Calculated properties

Compound, Symmetry, Method, Calculated difference between the minimum direct gap and the fundamental band gap of the freestanding monolayer [eV], Isolated-layer ionization energy IE (work function if metallic) [eV], Work function difference ΔΦ between the two faces of a free-standing layer [eV], Calculated band gap increase from bulk to freestanding monolayer [eV], net sheet magnetisation of a free-standing layer [μB per nm²]
hexagonal LaHCl₂, P6₃/mmc, rev-vdW-DF2, 0.16, 7.71, 0.00, 0.09, 0
rhombohedral Bi₂Po₃, R3̄m, rev-vdW-DF2, 0.11, 5.10, 0.00, 0.48, 0
Pb3(CO3)2F2, C2, r2SCAN+rVV10, 0.00, 5.56, 0.00, 0.29, 0
2H-SnS2, P-3m1, r2SCAN+rVV10, 0.26, 7.11, 0.00, 0.22, 0
triclinic SbAsP₂Se₆, P1, vdW-DF-cx, 0.26, 5.34, 0.17, 1.30, 0
PdSeS, P212121, r2SCAN+rVV10, 0.24, 5.69, 0.00, 1.43, 0
VOBr, R-3m, r2SCAN+rVV10, 0.14, 5.51, 0.00, 0.05, 39.3
Y3SbTe2Cl2, Cmmm, r2SCAN+rVV10, 0.48, 5.19, 0.00, 0.04, 0
orthorhombic HfZr₂O₅Te, Pmmn, r2SCAN+rVV10, 0.30, 5.44, 0.00, 0.15, 0
monoclinic LiPH₃Cl, Pc, r2SCAN+rVV10, 0.16, 6.34, 0.00, 0.47, 0